Compound & Symmetry & Theory & Polycrystalline longitudinal sound velocity [km/s] & Polycrystalline shear wave velocity [km/s] & Debye temperature from elastic constants [K] \\
\hline
Sc5AgS8 & F-43m & PET-OMAD-S+D3(BJ) (machine-learned potential) & 5.395 & 2.103 & 258.6 \\